DFT results

crystal & case & method & remark & result \\
\hline
amorphous Si3N4 with 4.3×10¹⁴ cm⁻² NH2 and 4.3×10¹⁴ cm⁻² NH & reaction Mo(CO)6 → Mo(CO)5* + CO at a full inhibitor layer of benzotriazole (bound by benzotriazole + NH2* → C6H4N3* + NH3; 3.4 per nm²), 1.16 nm² cell & HSE06-D3(BJ)//r2SCAN+rVV10 & not checked against measurements; its edge-sharing tetrahedra may be unusually reactive; one patch of a glass that a learned potential made; the slab has a lower form & E(adsorbed products) − E(separated reactants) 1.19 eV; ΔEr for non-interacting reactants going to non-interacting products 1.32 eV \\
the reaction TiF4* + H* → TiF3* + HF* on Al-terminated Al3Ti(110) & - & rev-vdW-DF2 & this method puts whole depositions too far uphill & reaction energy at infinite separation of the adsorbed species 2.24 eV \\
conversion of the SiH3OC(CH3)(CHC(CH3)(O)) adsorbate to acetylacetonate and SiH3 adspecies at the Si-terminated (111) face of NiSi2 & acac: acetylacetonate & harmonic transition-state theory on rev-vdW-DF2 & this method missed its lab check on barriers & log10 of the reverse rate constant in s⁻¹ at 300 °C, per site at unit coverages 3.7; base-10 logarithm of the reactive sticking coefficient at 300 °C 0.0 \\
SiCl2* dissociation to SiCl* + Cl* on Si/Mo(110) with 14.3 Si atoms/nm² & 1.12 nm² cell & RPBE//rev-vdW-DF2 & not checked against measurements; the surface itself rearranges; the layer rearranges into a higher form than its reference, and a lower one may exist & reaction energy at infinite separation of the adsorbed species -0.33 eV \\